First-principles data

crystal; space group; system; functional; remark; e²qQ/h of ²⁷Al [MHz]; Voronoi spin population of the atom [electrons]
wurtzite AlN; P63mc; C on N's site next to C on N's site, charge +1, spin 1/2, about Cs symmetry, nucleus: Al with 2 N at 1.82 Å and 2 C at 1.87 to 1.97 Å, 1.87 Å from the atom with the most spin; r2SCAN on HSE06 geometries; this charge is never the stable one; 15.7; -0.003
alpha-Al2O3; R-3c; Mo on Al's site, charge +1, spin 1, about C1 symmetry, nucleus: Al with 6 O at 1.85 to 1.97 Å, 3.29 Å from the atom with the most spin; DD-PBE0 on HSE06 geometries; -; 2.16; 0.004